Simulation summary

Compound; Space group; Functional; Remark; Result
CdFeBr4; No. 166; r2SCAN+rVV10; -; "maximum local magnetic moment 3.58 Bohr magnetons; magnetization 0.00 T"
InSCl; No. 11; r²SCAN; -; V/N 26 Å³ per atom
Li2BaTa2O7; No. 139; r²SCAN; -; net magnetic moment μ 0.0 Bohr magnetons per atom
CrZnSbTe; No. 156; r²SCAN; the magnetic order is undecided; "maximum local magnetic moment 3.41 Bohr magnetons; magnetization 0.37 T; absolute spin polarisation at the Fermi level 62 %; energy gain of the FM state over the most stable alternative spin configuration 2 meV per magnetic atom"